DFT results

We ran B3LYP on AcLaTl2Te3Se [Cm] (Cm order with 50% unlike pairs) (remark: doubtful: it includes the strain energy of another functional's geometry) and found that its energy per atom referenced to the Pm atomic arrangement is 3.136 meV per atom.

We ran PET-OMat-S (machine-learned potential) on Fe2La2SiGe3 [No. 1] and found that its energy per atom referenced to the Pm atomic arrangement is 30.61 meV per atom.

When GaAl2InP3Sb [No. 44] is calculated with PBEsol+D3(BJ) (remark: doubtful: it includes the strain energy of another functional's geometry), the energy per atom referenced to the Pm atomic arrangement is -1.120 meV per atom.

When Ca3SrSiGe [No. 26] is calculated with DFT (r2SCAN), the energy per atom referenced to the Pm atomic arrangement is 0.475 meV per atom.

We ran DFT (r2SCAN) on NiRhSi3Ge [No. 10] and found that its energy per atom referenced to the Pm atomic arrangement is 13.42 meV per atom.

When SnAl2GaRhSc3Ge [No. 46] is calculated with hybrid DFT (HSE06) (remark: doubtful: it includes the strain energy of another functional's geometry), the energy per atom referenced to the Pm atomic arrangement is 1.877 meV per atom.

When NbPtAg3Pd [C2/m] is calculated with DFT (LDA) (remark: doubtful: it includes the strain energy of another functional's geometry), the energy per atom referenced to the Pm atomic arrangement is 10.64 meV per atom.

When Pb3GeSe4 [No. 12] is calculated with DFT (LDA) (remark: doubtful: it includes the strain energy of another functional's geometry), the energy per atom referenced to the Pm atomic arrangement is -2.292 meV per atom.